Calculated properties

Calculations on a surface Si atom (bonded to 3 O and Cl; 1.9 Å below the surface's top heavy atom; one of 4 alike) of α-cristobalite SiO2(101) with 4.9 Cl per nm² with HSE06 ΔSCF on r²SCAN+rVV10 geometries (remark: its lab check passed, but had no case like this) yield a core-level Si 2p3/2 binding energy (from the vacuum level, calibrated to one measured line) of 109.23 eV and a core-level Si 2p3/2 binding-energy shift (relative to the substrate's own line) of 0.16 eV.

Calculations on a surface Si atom (bonded to O and 2 Si, and to N of the adsorbate; 1.4 Å below the adsorbate-free surface's top heavy atom) beside reacted Sn(NMe2)4 (split into C6H19N3Sn (with H from the slab, on Si) and C2H6N (on Si)) on Si(100)-(2×1), with one OH and one H on each dimer, and every OH on the same side of the row (coverage 0.85 per nm²) with r²SCAN ΔSCF on r²SCAN+rVV10 geometries (remark: its lab check passed, but had no case like this; other products may be lower) yield a core-level Si 2p3/2 binding energy (from the vacuum level of the adsorbate-free surface, calibrated to one measured line) of 104.97 eV, a core-level Si 2p3/2 binding-energy shift (relative to the substrate's own line) of 1.40 eV, an initial-state part of the Si 2p3/2 shift (relative to the substrate's own line) of 0.76 eV and a final-state (screening) part of the Si 2p3/2 shift (relative to the substrate's own line) of 0.64 eV.

With RPBE ΔSCF on r²SCAN+rVV10 geometries, we obtain for a surface Si atom (bonded to 4 Ni and Si, and to I of the adsorbate; level with the adsorbate-free surface's top heavy atom; one of 2 alike) beside intact adsorbed SiH2I2 on clean (010)-oriented NiSi surface (Pnma convention, b shorter than a and c) (coverage 0.89 per nm²) (remark: its lab check passed, but had no case like this; the thin slab distorts; the surface is metastable, as it has a lower form; partly dissociated, with a bond stretched by over 18%; at best metastable, as a reacted form is lower) a core-level Si 2p3/2 binding energy (from the Fermi level, calibrated to one measured line) of 99.71 eV and a core-level Si 2p3/2 binding-energy shift (relative to the substrate's own line) of 0.04 eV.

Calculations on a surface Si atom (bonded to 3 N, and to Cl of the adsorbate; 0.3 Å below the adsorbate-free surface's top heavy atom) beside reacted BCl3 (split into BCl2 (on N and Si) and Cl (on Si)) on bare β-Si3N4(0001) (coverage 0.67 per nm²) with r²SCAN ΔSCF on r²SCAN+rVV10 geometries (remark: its lab check passed, but had no case like this; the surface is metastable, as it has a lower form; other products may be lower) yield a core-level Si 2p3/2 binding energy (from the vacuum level of the adsorbate-free surface, calibrated to one measured line) of 107.30 eV, a core-level Si 2p3/2 binding-energy shift (relative to the substrate's own line) of 0.50 eV, an initial-state part of the Si 2p3/2 shift (relative to the substrate's own line) of 0.54 eV and a final-state (screening) part of the Si 2p3/2 shift (relative to the substrate's own line) of -0.04 eV.

Calculations on a surface Si atom (bonded to 3 Co and 3 Si, and to Br of the adsorbate; level with the adsorbate-free surface's top heavy atom; one of 2 alike) beside reacted Br2 (split into 2 × Br (on Co and Si)) on bare CoSi<sub>2</sub>(111) slab whose topmost trilayer is Si–Co–Si (coverage 0.91 per nm²) with PBEsol ΔSCF on r²SCAN+rVV10 geometries (remark: its lab check passed, but had no case like this; other products may be lower) yield a core-level Si 2p3/2 binding energy (from the Fermi level, calibrated to one measured line) of 99.54 eV and a core-level Si 2p3/2 binding-energy shift (relative to the substrate's own line) of -0.04 eV.